First-principles data

GGA-PBEsol predicts that Ni substituting for Pt (13-fold site) in Mg5Pt6Al in Immm (1 in 12) has an average DOS within approximately ±0.4 eV of the Fermi level of 0.242 states/eV per atom.
GGA-PBEsol predicts that Ca2NiSi3 in P-62m has an average DOS within approximately ±0.4 eV of the Fermi level of 0.378 states/eV per atom.
r²SCAN+rVV10 gives a neutral interstitial hydrogen atom in FePt$_{3}$ in P6$_{3}$/mmc (24-atom simulation cell) an average DOS within approximately ±0.4 eV of the Fermi level of 0.709 states/eV per atom, a spin polarization near the Fermi level of -28.31 %, a total magnetic moment per cell of 29.67 μ_B and a highest spin moment of any atom of 3.581 μ_B.
HSE gives a neutral interstitial carbon atom in Pd$_{3}$NiSb$_{8}$ in R$\bar{3}$ (24-atom simulation cell) an average DOS within approximately ±0.4 eV of the Fermi level of 0.306 states/eV per atom.
r²SCAN gives Co$_{5}$Pt$_{4}$Ni$_{4}$ in I4/m an average DOS within approximately ±0.4 eV of the Fermi level of 0.904 states/eV per atom, a spin polarization near the Fermi level of -71.38 % and a highest spin moment of any atom of 2.095 μ_B.
GGA-PBEsol gives a germanium atom occupying a gallium lattice site in YPdGa$_{2}$ in Cmcm (on 1 of 16 sublattice sites) an average DOS within approximately ±0.4 eV of the Fermi level of 0.388 states/eV per atom.
r²SCAN+SOC predicts that a neutral ruthenium antisite on the tungsten site in WRu$_{5}$Al$_{4}$ in P4/mmm (40-atom simulation cell) has an average DOS within approximately ±0.4 eV of the Fermi level of 0.657 states/eV per atom.
HISS gives a neutral indium-site vacancy in Mg$_{6}$RhIn$_{2}$ in P31m (54-atom simulation cell) an average DOS within approximately ±0.4 eV of the Fermi level of 0.310 states/eV per atom.
DFT-LDA predicts that a neutral Mo vacancy (site 3 of 3) in NbMo7 in R-3m (32-atom cell) has an average DOS within approximately ±0.4 eV of the Fermi level of 0.647 states/eV per atom.
DFT-LDA predicts that Ca2NiAgC in P4/mmm has an average DOS within approximately ±0.4 eV of the Fermi level of 0.398 states/eV per atom.
GGA-PBEsol gives a vanadium atom occupying a palladium lattice site in TaPd$_{2}$ in Immm (on 1 of 18 sublattice sites) an average DOS within approximately ±0.4 eV of the Fermi level of 0.687 states/eV per atom, a spin polarization near the Fermi level of 2.01 %, a total magnetic moment per cell of 1.61 μ_B and a highest spin moment of any atom of 1.232 μ_B.
HSE predicts that Ba2TiFeO6 in Fm-3m has an average DOS within approximately ±0.4 eV of the Fermi level of 0.136 states/eV per atom, a spin polarization near the Fermi level of 92.30 % and a highest spin moment of any atom of 3.806 μ_B.
HSE03 predicts that α-WP$_{2}$ has an average DOS within approximately ±0.4 eV of the Fermi level of 0.251 states/eV per atom.
HSE gives a neutral titanium-site vacancy (site 2 of 3) in Ti$_{3}$Ta$_{2}$Al$_{2}$C$_{3}$ in R3m (40-atom simulation cell) an average DOS within approximately ±0.4 eV of the Fermi level of 0.260 states/eV per atom.
HSE03 predicts that NbMo$_{3}$SSe$_{7}$ in P3m1 has an average DOS within approximately ±0.4 eV of the Fermi level of 0.182 states/eV per atom.
r²SCAN gives a neutral aluminum antisite on the copper site in PtNi$_{2}$CuAl$_{4}$ in Pmmm (32-atom simulation cell) an average DOS within approximately ±0.4 eV of the Fermi level of 0.279 states/eV per atom.
MGGAC predicts that Mo$_{3}$Al$_{2}$C in P4$_{1}$32 has an average DOS within approximately ±0.4 eV of the Fermi level of 0.615 states/eV per atom.
HSE predicts that Sb substituting for N in In4NP2As in Pmm2 (1 in 4) has an average DOS within approximately ±0.4 eV of the Fermi level of 0.048 states/eV per atom.
DFT-LDA predicts that a zinc atom occupying an indium lattice site in InGa$_{3}$N$_{2}$Sb$_{2}$ in C2 (on 1 of 4 sublattice sites) has an average DOS within approximately ±0.4 eV of the Fermi level of 0.225 states/eV per atom.
r²SCAN gives Ba$_{2}$LiAg$_{3}$Ge$_{4}$ in P$\bar{4}$m2 an average DOS within approximately ±0.4 eV of the Fermi level of 0.496 states/eV per atom.
GGA-PBEsol predicts that a vanadium atom occupying a manganese lattice site in MnIr$_{7}$ in I4/mmm (on 1 of 4 sublattice sites) has an average DOS within approximately ±0.4 eV of the Fermi level of 0.894 states/eV per atom, a spin polarization near the Fermi level of 5.05 %, a total magnetic moment per cell of 3.148 μ_B and a highest spin moment of any atom of 2.970 μ_B.
DFT-LDA gives La$_{2}$AgSi$_{3}$ in Fmmm an average DOS within approximately ±0.4 eV of the Fermi level of 0.397 states/eV per atom.
r²SCAN gives CaRu$_{2}$S$_{4}$O$_{2}$ in C2 an average DOS within approximately ±0.4 eV of the Fermi level of 0.598 states/eV per atom.
DFT-LDA predicts that Mg$_{3}$La$_{4}$Ag in P4/mmm has an average DOS within approximately ±0.4 eV of the Fermi level of 1.022 states/eV per atom.
DFT-LDA gives a zinc atom occupying a magnesium lattice site (4-fold site) in Mg$_{2}$Ge in P31m (on 1 of 18 sublattice sites) an average DOS within approximately ±0.4 eV of the Fermi level of 0.240 states/eV per atom.
HSE gives a neutral tellurium antisite on the scandium site (site 2 of 2) in Sc$_{3}$AsTe$_{2}$ in C2/c (36-atom simulation cell) an average DOS within approximately ±0.4 eV of the Fermi level of 0.377 states/eV per atom.
GGA-PBEsol predicts that a neutral rhodium antisite on the tungsten site (site 1 of 2) in WIrRh$_{2}$ in Amm2 (32-atom simulation cell) has an average DOS within approximately ±0.4 eV of the Fermi level of 0.813 states/eV per atom.
HISS gives Ti3Mo2Si3 in Amm2 an average DOS within approximately ±0.4 eV of the Fermi level of 0.449 states/eV per atom.
GGA-PBEsol gives a neutral hafnium antisite on the iron site in MnFeHfSi$_{2}$ in I$\bar{4}$m2 (25-atom simulation cell) an average DOS within approximately ±0.4 eV of the Fermi level of 0.709 states/eV per atom, a spin polarization near the Fermi level of -32.46 %, a total magnetic moment per cell of 12.77 μ_B and a highest spin moment of any atom of 1.744 μ_B.
r²SCAN+SOC predicts that Li substituting for Mg in MgAg2Zn in Fm-3m (1 in 8) has an average DOS within approximately ±0.4 eV of the Fermi level of 0.267 states/eV per atom.
GGA-PBEsol predicts that a phosphorus atom occupying an arsenic lattice site in Ca$_{2}$ZnNAs in P4/mmm (12.5% P-doped) has an average DOS within approximately ±0.4 eV of the Fermi level of 0.108 states/eV per atom.
HSE predicts that a tantalum atom occupying a niobium lattice site in Ba$_{2}$FeNbO$_{6}$ in P4/mmm (on 1 of 4 sublattice sites) (remark: not the ground state) has an average DOS within approximately ±0.4 eV of the Fermi level of 0.016 states/eV per atom, a total magnetic moment per cell of 19.99 μ_B and a highest spin moment of any atom of 4.190 μ_B.